compound & symmetry & method & result \\
\hline
La2SnBr8 & C2/m & r2SCAN+rVV10 & hole DOS mass mdh 6.3 m0; effective DOS Nv (T = 300 K) 4e+20 cm⁻³; valence-band separation Ev1 − Ev2 0.79 eV \\
La4N2TeSe2 & C2/m & r2SCAN+rVV10 shifted to the HSE06 gap & calculated energy difference ΔE (absorption onset minus band gap) 0.31 eV; E_onset (direct absorption, α = 10/μm) 3.30 eV; linear absorption coefficient (direct transitions, 589 nm) 4.3 per μm; ideal solar cell efficiency for a 0.5 μm thick absorber with direct absorption only 20.6 % \\
FeLuRbO3 & Cmcm & r2SCAN+U shifted to the HSE06 gap & refractive index for 589 nm light polarised parallel to the a-axis 2.02; refractive index along the b axis at 589 nm 1.82; c-axis refractive index at 589 nm 2.02 \\
NaKRb2H4 & Cmcm & r2SCAN+SOC & VB spin splitting 0.00 meV; linear-in-k valence-band spin-splitting parameter 0.00 eV Å; spin-splitting energy ΔE (CB) 0.00 meV; spin-splitting parameter α of the conduction band 0.00 eV Å \\
AlSr & Pmmn & r2SCAN & mean net atomic charge of Sr from Bader analysis 1.16 e; mean net atomic charge of Al from Bader analysis -1.16 e \\
SrPtZn & P-6m2 & r2SCAN & stiffness coefficient c11 121 GPa; stiffness coefficient c12 80.6 GPa; stiffness coefficient c13 39.9 GPa; stiffness coefficient c33 70.8 GPa; stiffness coefficient c44 27.4 GPa \\
MnPd6Au3 & Pbam & r2SCAN & mean net atomic charge of Mn from Bader analysis 0.96 e; mean net atomic charge of Pd from Bader analysis -0.06 e; mean net atomic charge of Au from Bader analysis -0.21 e \\
Al2Cu4ZrSc & P4/mmm & r2SCAN & V/N 14.7 Å3/atom \\